First-principles data

crystal, space group, case, theory, remark, result
tetragonal Mn1 Se4 Si1 Tl2, I-42m, -, HISS, not the ground state, calculated largest spacing between adjacent energy levels near the Fermi level 1.192 eV; calculated electronic gap between occupied and empty levels 1.192 eV; maximum site-projected spin moment 4.593 Bohr magnetons
triclinic Hg3 Mg2 Te7 Zn2, P1, "Ga substitutional on Zn (site 1 of 2), 1 in every 4 substituted", hybrid DFT (HSE06), -, calculated largest spacing between adjacent energy levels near the Fermi level 0.897 eV; calculated electronic gap between occupied and empty levels 0.000 eV